Al2TeSe, sheet, two layers, parallel, Se over Te | PBE+D3(BJ) (remark: doubtful) | electron affinity (EA): 3.66 eV
zirconium hafnium palladium silicide (ZrHf₂PdSi₄) [Pm] | PET-OMat-S (machine-learned potential) | ΔE_f: -0.64 eV atom⁻¹